Computed values

Within r2SCAN molecular dynamics, the recoil ejection of HfCl from the surface of m-HfO$_{2}$($\bar{1}$11) (bare, then O exchanged for 2 Cl, 0.8/nm²) (kick along the outward normal to the group HfCl as a whole with ligands that it shared with its neighbours, which has 5 Hf-O, 1 Hf-Cl and 1 Cl-Hf bonds to the surface and whose Hf lies 1.77 Å below the highest atom, 1.31 nm² cell at 0 K) (remark: not checked against measurements; may be off, as the trajectory didn't conserve energy well; it passes close to another atom; the threshold for a recoil of one of its atoms alone could be quite different) is found to have a threshold recoil energy for ejection of Hf as HfCl$_{2}$O of 18.6 eV.

The recoil ejection of F from the surface of aluminum (110) (clean starting surface, added fluorine coverage 13.3 nm⁻²) (kick along the outward normal to the F atom, which has 1 F-Al bond to the surface and is outermost, 0.90 nm² cell at 0 K) was studied in r2SCAN molecular dynamics (remark: this method missed its lab check on differences between elements' cohesive energies; a weaker kick sends it skimming sideways, and might free it in the end), where its critical recoil energy equals 8.98 eV and its ratio of threshold recoil energy to frozen-atom removal energy equals 1.28.

Within r2SCAN molecular dynamics, the recoil ejection of I from the surface of Si(111) with singly terminated top-layer atoms (2.6 per nm² carrying I instead of H, any others keeping H) (kick along the outward normal to the I atom, which has 1 I-Si bond to the surface and is outermost, 1.15 nm² cell at 0 K) (remark: this method missed its lab check on differences between elements' cohesive energies) is found to have a critical recoil energy of 4.13 eV and a ratio of threshold recoil energy to frozen-atom removal energy of 1.34.

Within r2SCAN molecular dynamics, the recoil ejection of CuBr from the surface of copper (111) (clean starting surface, added bromine coverage 6.1 nm⁻²) (kick along the outward normal to the group CuBr as a whole with ligands that it shared with its neighbours, which has 9 Cu-Cu and 2 Br-Cu bonds to the surface and whose Cu lies 2.03 Å below the highest atom, 0.66 nm² cell at 0 K) (remark: this method missed its lab check on differences between elements' cohesive energies; it passes close to another atom; the threshold for a recoil of one of its atoms alone could be quite different) is found to have a critical recoil energy of 6.07 eV and a ratio of threshold recoil energy to frozen-atom removal energy of 1.28.